At the PBE level, a (001) film of Ba2SnO4 (about 13 Å thick, with Pb for the outermost Ba) shows an E$_{vac}$ − E$_{VBM}$ of 5.05 eV.

At the revTPSS level, a neutral missing B atom in orthorhombic ruthenium diboride (in the boron-rich limit, using a cell of 24 atoms) (remark: doubtful: it includes the strain energy of another functional's geometry) shows a formation enthalpy of 1.41 eV.

At the SevenNet-l3i5 (machine-learned potential) level, orthorhombic Fe$_{3}$Mn (010) (space group Cmmm) (3.9 Å thin film) shows a surface energy per unit area of 1.71 J/m2.

According to PBE, substitutional Ru on the Fe site in rhombohedral iron palladium (FePd) (space group R$\bar{3}$m) (site fraction 1/16) (remark: doubtful) has a total spin magnetic moment of the cell of 49.92 Bohr magnetons.